When GdCdAsO (space group P4/nmm) is calculated with DFT-HSE06, the largest local spin magnetic moment μ<sub>spin</sub> is 6.851 μ_B.
When gamma-MnS (space group P63mc) (at 1 GPa) is calculated with mBEEF (remark: not the ground state), the largest local spin magnetic moment μ<sub>spin</sub> is 4.516 μ_B. Measurements on MnS (wurtzite, P63mc) at ambient pressure find an ordered moment of 5 μB (for Mn).